Simulation summary

La3CuAl in C2/m, no. 12
functional: r2SCAN meta-GGA
absorption cross section per particle volume (C_abs/V) for a small sphere immersed in water, 400 to 700 nm: 18 μm²/μm³
absorption cross section per particle volume (C_abs/V) for a small sphere immersed in water, 700 to 1350 nm: 4.5 μm²/μm³

C10H12O14Y2 in P-1, no. 2
functional: r²SCAN+rVV10
oxygen 2p occupation number per atom: 4.7
oxygen 2p band centre (filled states only, valence band top at zero): -3.07 eV

Cs2Ni3RhF12 in R-3m, no. 166
functional: r2SCAN meta-GGA
mean atomic spin moment of nickel including its induced spin density: 1.66 μ_B

Tl3ScPa2Te6 in C2/m
functional: r²SCAN+rVV10
D(EF) with spin-orbit interaction: 0.57 per eV per atom